Computed values

compound  space group  system  theory  result
ordered NaSe₀.₅S₀.₅  P6₃mc  under biaxial strain of -1.6% in the (101̄0) plane  DFT-PBEsol  ΔE vs. the undeformed cell 2.064 meV atom⁻¹; avg. in-plane stress (+ = tension) -0.769 GPa
InPS  C2/m  -  M08-SO  calculated smallest valence-to-conduction band gap at the same k-point 4.111 eV